Task: estimate the r2SCAN+rVV10 result for Cd2SbP2I [C2/c].
Answer: atomic volume 27.1 Å³ per atom